crystal & case & theory & remark & transition level above valence band of 4H-SiC (+2/+1) [eV] & transition level above valence band of 4H-SiC (+1/0) [eV] \\
\hline
near-interface O vacancy in SiO$_2$/4H-SiC(1-100) & distance to interface 2 = 2.6 Å, in a-SiO$_2$, Si coordination number 2 & HISS & one site in one model; a metastable level in HSE06; the same calculation in HSE06 missed its lab check & 0.86 & 0.11 \\